Simulation summary

LaMg11Rh (space group C2/m) was studied in DFT (r2SCAN), where its interband ε2 (3 eV) equals 11 and its interband ε2 (5 eV) equals 2.4. Cr7 Ti5 (space group P-3m1) was studied in DFT (r2SCAN), where its states at the Fermi level per eV per atom of its element (Ti 3d) equals 0.69 and its states at the Fermi level per eV per atom of its element (Cr 3d) equals 0.61. Ba4 O1 P1 Sb1 (space group I4mm) was studied in r²SCAN+rVV10, where its bulk over shear modulus equals 2.02, its longitudinal sound speed equals 3.63 km/s, its transverse sound speed equals 1.99 km/s, its mean sound speed equals 2.21 km/s, its Debye temperature equals 204 K and its minimum lattice thermal conductivity equals 0.40 W/(m K). Within r²SCAN+U+rVV10, I8 Mn3 Tl1 (space group R-3m) is found to have a states at Fermi level with spin-orbit coupling of 0.24 per eV per atom. Al9 La3 Rh2 (space group Immm) was studied in DFT (r2SCAN), where its electrons per atom (filled shells, La 5d) equals 2.4, its band centre from the Fermi level (filled shells, La 5d) equals -2.25 eV, its electrons per atom (filled shells, La 4f) equals 0.2, its band centre from the Fermi level (filled shells, La 4f) equals -1.54 eV, its electrons per atom (filled shells, Rh 4d) equals 8.4 and its band centre from the Fermi level (filled shells, Rh 4d) equals -2.59 eV. Ag6 Cl2 S1 Se1 (space group P1) was studied in DFT (r2SCAN), where its mean Bader charge (Ag) equals 0.42 e, its mean Bader charge (Se) equals -0.55 e, its mean Bader charge (S) equals -0.70 e and its mean Bader charge (Cl) equals -0.62 e. Within DFT (r2SCAN), Ga3 Nb1 Rh4 (space group Pmma) is found to have a states at the Fermi level of 0.54 per eV per atom. Cu3 Ge4 Y2 Zn1 (space group P-4m2) was studied in DFT (r2SCAN), where its electrons per atom (filled shells, Y 4d) equals 2.2, its band centre from the Fermi level (filled shells, Y 4d) equals -2.93 eV, its electrons per atom (filled shells, Cu 3d) equals 9.7, its band centre from the Fermi level (filled shells, Cu 3d) equals -3.78 eV, its electrons per atom (filled shells, Zn 3d) equals 9.9 and its band centre from the Fermi level (filled shells, Zn 3d) equals -7.90 eV. Within r²SCAN + spin-orbit coupling, Ag2 Br6 Cd1 Sn1 (space group R3) is found to have a valence spin splitting of 11 meV, a valence spin splitting coefficient α of 0.16 eV Å, a conduction spin splitting of 0.00 meV and a conduction spin splitting coefficient α of 0.08 eV Å. Within DFT (r2SCAN), Mg3In13 (space group Amm2) is found to have a nearest neighbours (In–In) of 3.17 Å and a nearest neighbours (Mg–In) of 3.19 Å. Within DFT (r2SCAN), Y2InGe2 (space group P4/mbm) is found to have a width of hyperbolic range of 0.00 eV and a mean interband ε2 from 800 to 2500 nm of 28. La3 Nb1 O7 (space group Cmcm) was studied in DFT (r2SCAN), where its hole mass (along b) equals 1.1 m_e, its hole mass (along a) equals 3.7 m_e and its hole mass (along c) equals 5.5 m_e. Within DFT (r2SCAN), Al16 Co7 Ti6 (space group Fm-3m) is found to have a magnetisation of 0.11 T and a spin polarisation at Fermi level of -51 %. Zr6VAs2 (space group P-62m) was studied in DFT (r2SCAN), where its nearest neighbours (Zr–V) equals 2.64 Å and its nearest neighbours (Zr–As) equals 2.85 Å. Within DFT (r2SCAN), Au2 Ni1 Pd6 (space group C2/m) is found to have a theoretical band gap with spin-orbit coupling of 0.00 eV. Sr2Ca2Au3 (space group R-3m) was studied in DFT (r2SCAN), where its absorption of a small sphere in water (400 to 700 nm) equals 46 μm²/μm³ and its absorption of a small sphere in water (700 to 1350 nm) equals 5.5 μm²/μm³.